Within r²SCAN+rVV10, K3TaSe4 in Pnma is found to have a hole polaron level above the VBM of 0.45 eV and a self-trapping energy of the hole polaron of 0.081 eV.